Computed values

Calculations on C in the symmetric tilt Σ3(111)/[1-10] GB of fcc Ir (0.77 nm² per solute atom) with r2SCAN meta-GGA (remark: not checked against measurements) yield a free-surface segregation energy from an interstitial site in bulk Ir (negative if bound) (solute left where the cleavage finds it) of -0.67 eV.